First-principles data

Q: What does BLYP give for Co in Fm-3m?
A: The net magnetic moment is 1.61 μB/atom.
In experiments on it, the saturation moment per atom is 1.7 μB (fcc, bulk phase value).

Task: estimate the PBEsol+SOC result for LiOsF<sub>6</sub> in R-3.
Answer: net magnetic moment 0.35 μB/atom

Q: What does LDA give for Nb<sub>2</sub>MoCo in Fm-3m?
A: The net magnetic moment is 0.21 μB/atom.

Task: estimate the HSE06 result for a Ni<sub>3</sub>Cu(110) slab in P4/mmm (8.7 Å thick layer) (remark: doubtful: the run may have ended in a false, metastable or unconverged electronic or spin state).
Answer: net magnetic moment 0.63 μB/atom

Q: What does HSE03 give for a CoAl(11-20) slab in P3m1 (5.3 Å thick layer)?
A: The net magnetic moment is 0.90 μB/atom.

Task: estimate the LDA result for Mn<sub>3</sub>Sn in Fm-3m (remark: not the ground state).
Answer: net magnetic moment 2.27 μB/atom

Task: estimate the LDA (VWN) result for a (0001) surface slab of FeCo<sub>4</sub> (roughly 8 Å in thickness, a {111} face of the cubic parent, outermost cobalt substituted with nickel).
Answer: net magnetic moment 1.58 μB/atom

Q: What does r2SCAN+rVV10 give for RhMn<sub>3</sub>Te<sub>8</sub> in R-3m?
A: The net magnetic moment is 0.74 μB/atom.

Task: estimate the LDA result for an IrCoPtAl(110) slab in P4mm (3.9 Å thick layer).
Answer: net magnetic moment 0.53 μB/atom

Q: What does PBEsol give for a MgCo<sub>5</sub>Ga<sub>4</sub>(101) slab in P4/mmm (11.2 Å thick layer)?
A: The net magnetic moment is 0.16 μB/atom.

Task: estimate the HSE06 result for FeCo4PdPt5Cu in Pm (remark: doubtful: the cell isn't fully relaxed).
Answer: net magnetic moment 1.22 μB/atom

Task: estimate the LDA result for CrTaC<sub>2</sub> in P4/mmm.
Answer: net magnetic moment 0.36 μB/atom

Q: What does PBEsol give for Co<sub>5</sub>Ni<sub>2</sub> in C2/m?
A: The net magnetic moment is 1.35 μB/atom.

Q: What does HSE06 give for a NiRhF<sub>6</sub>(10-10) slab in R-3 (5.7 Å thick layer)?
A: The net magnetic moment is 0.25 μB/atom.

Task: estimate the r2SCAN result for a Ru<sub>2</sub>Ni<sub>3</sub>Cu<sub>2</sub>(11-20) slab in R-3m (6.5 Å thick layer).
Answer: net magnetic moment 0.35 μB/atom

Task: estimate the PBEsol result for the (110) surface of HfTiMnRh in P4mm (10.9 Å film).
Answer: net magnetic moment 0.18 μB/atom

Task: estimate the HSE06 result for Ba2SrFe3O9 in P-3m1.
Answer: net magnetic moment 0.80 μB/atom

Task: estimate the vdW-DF-cx result for a (110) film of NiFe (about 10 Å thick ({110} on the underlying cubic axes), with Co for the outermost Fe).
Answer: net magnetic moment 1.54 μB/atom

Task: estimate the HSE06 result for the (11-20) surface of UCu2P2 in P-3m1 (3.8 Å film).
Answer: net magnetic moment 0.40 μB/atom

Q: What does HSE06 give for a FeCo<sub>2</sub>Pt(100) slab in I-4m2 (5.4 Å thick layer)?
A: The net magnetic moment is 1.95 μB/atom.

Q: What does HSEsol give for a Mn<sub>3</sub>Co<sub>4</sub>Ga(100) slab in I4/mmm (4.0 Å thick layer)?
A: The net magnetic moment is 2.54 μB/atom.

Q: What does LDA give for Ta2MnFe in P4/mmm?
A: The net magnetic moment is 0.18 μB/atom.

Task: estimate the PBEsol result for a CoNiCu(110) slab in P4mm (6.9 Å thick layer).
Answer: net magnetic moment 0.79 μB/atom

Task: estimate the r2SCAN result for a Mn<sub>3</sub>Ge(10-11) slab in P6<sub>3</sub>/mmc (15.0 Å thick layer).
Answer: net magnetic moment 2.75 μB/atom